Simulation summary

We ran SevenNet-0 (machine-learned potential) on InAlPSb (space group P3m1) (at the lattice parameters of InGaPSb) and found that its G_H is 18.25 GPa, its Hill Young's modulus E_H is 49.08 GPa, its elastic constant C11 is 81.47 GPa, its elastic constant C12 is 42.48 GPa, its elastic constant C13 is 35.00 GPa and its elastic constant C33 is 85.44 GPa.
We ran PET-OMat-S (machine-learned potential) on YZn4In (space group Cmmm) and found that its G_H is 33.73 GPa, its Hill Young's modulus E_H is 87.24 GPa, its ν (Hill average) is 0.293, its longitudinal wave velocity of the polycrystalline aggregate is 4.104 km/s, its v_t (polycrystal) is 2.220 km/s and its Debye characteristic temperature from elastic data is 277.4 K.
We ran rev-vdW-DF2 on GeSe2 (space group P4_12_12) and found that its G_H is 13.66 GPa, its Hill Young's modulus E_H is 34.04 GPa, its elastic constant C11 is 55.59 GPa, its elastic constant C12 is -1.09 GPa and its elastic constant C13 is 17.35 GPa. When GeSe2 (amorphous) is measured, the shear modulus is 10 GPa and the Young's modulus is 27.5 GPa.
When Cr4FeAl5 (space group P4/mmm) is calculated with MACE-MPA-0 (machine-learned potential), the G_H is 60.47 GPa, the Hill Young's modulus E_H is 153.2 GPa, the elastic constant C11 is 138.7 GPa, the elastic constant C12 is 85.76 GPa, the elastic constant C13 is 96.84 GPa and the elastic constant C33 is 152.6 GPa.